Formula  Space group  Theory  Theoretical band gap [eV]
NaPb2OsO6  P21/c  HSE06  0.00
C21H16ClNO  P-1  HSE06  3.22
RbBiNiBr6  P312  r2SCAN+U+rVV10  2.67
BaHfAu2Ga2  P-6m2  r2SCAN  0.00
C9H9NO2S  P-1  r2SCAN+rVV10  4.48
K3Ba2US6  C2/m  HSE06  2.80
Ta2VRh  Ama2  r2SCAN  0.00
Rb2CoAuO4  Amm2  HSE06  3.92
Na4Ag2SbP  Amm2  r2SCAN  0.93
RbIrF5  C2/c  HSE06  2.49
K3LiNp2Se6  C2/m  HSE06  2.29
C14H16N2O5S  P-1  r2SCAN+rVV10  3.16
CaB9N  R-3m  r2SCAN  0.92
Hf2ON2  P1  HSE06  3.13
Ca2RhSbO6  P21/c  r2SCAN  1.26
Na4Mn3TiSe8  R-3m  HSE06  0.00